Calculated properties

- the second intermediate in the aqueous cleavage of the Si-N bond of SiF3-N(SiH3)2 (a cluster model of silicon nitride) by HF, 4 further explicit waters, etchant at 1 mol/L, associative path; at this point: adduct: B3LYP-D4/C-PCM internuclear distance of the scissile Si–N bond to the leaving group 1.952 Å
- second intermediate of the Si(OH)F<sub>2</sub>–NHSiH<sub>3</sub> cluster (modelling silicon nitride) during aqueous cleavage of its Si–N bond by H<sub>3</sub>PO<sub>4</sub> with H<sub>3</sub>O⁺, 3 further explicit waters, etchant at 1 mol/L, its parts already together, associative path; at this point: adduct: B3LYP-D4/C-PCM internuclear distance of the scissile Si–N bond to the leaving group 1.937 Å
- TS4 for the aqueous cleavage of the Si-N bond in the SiF<sub>3</sub>-N(CH<sub>3</sub>)SiH<sub>3</sub> cluster model of SiCN by F⁻, 3 further explicit waters, etchant at 1 mol/L, associative path; at this point: Si-N breaks: B3LYP-D4/C-PCM internuclear distance of the scissile Si–N bond to the leaving group 3.178 Å, unsigned wavenumber of the imaginary mode 57 1/cm
- TS1 of aqueous Si-N scission by H<sub>2</sub>PO<sub>4</sub>⁻ (silicon nitride modeled as the cluster Si(NH<sub>2</sub>)(OH)<sub>2</sub>-NH<sub>2</sub>), 3 further explicit waters, etchant at 1 mol/L, associative path; at this point: Si-O forms: B3LYP-D4/C-PCM internuclear distance of the scissile Si–N bond to the leaving group 1.880 Å, unsigned wavenumber of the imaginary mode 47 1/cm, length of the forming Si–O bond 2.427 Å, angle between the incoming and leaving groups at the reaction center 178 degrees
- second intermediate in the aqueous cleavage of the Si-N bond of Si(OSiH3)(NH2)2-NHSiH3 (a cluster model of silicon oxynitride) by HF with H3PO4, 3 further explicit waters, etchant at 1 mol/L, its parts already together, associative path; at this point: adduct: B3LYP-D4/C-PCM internuclear distance of the scissile Si–N bond to the leaving group 1.710 Å, new Si–F bond length 1.712 Å, angle between the newly bound group and the leaving group at the reaction center 92 degrees
- fourth transition state in the aqueous cleavage of the Si-N bond of Si(NH2)2-NH in the ring Si(NH2)2NH(SiH2NH) (a cluster model of silicon nitride) by water (helped by H3PO4), 3 further explicit waters, etchant at 1 mol/L, associative path; at this point: H transfer: B3LYP-D4/C-PCM internuclear distance of the scissile Si–N bond to the leaving group 1.730 Å, unsigned wavenumber of the imaginary mode 743 1/cm
- first intermediate on the water route, promoted by NH<sub>3</sub>, for aqueous cleavage of the Si–N bond of Si(CH<sub>3</sub>)(OH)<sub>2</sub>–NHSiH<sub>3</sub> (cluster model of SiCN), 3 further explicit waters, etchant at 1 mol/L, associative path; at this point: adduct: B3LYP-D4/C-PCM internuclear distance of the scissile Si–N bond to the leaving group 1.772 Å
- the second transition state in the aqueous cleavage of the Si-N bond of Si(NH2)2(OH)-N(SiH3)2 (a cluster model of silicon nitride) by OH⁻ with N(CH3)4⁺, 3 further explicit waters, etchant at 1 mol/L, its parts already together, associative path; at this point: Si-N breaks and H transfer: B3LYP-D4/C-PCM internuclear distance of the scissile Si–N bond to the leaving group 2.433 Å, unsigned wavenumber of the imaginary mode 173 1/cm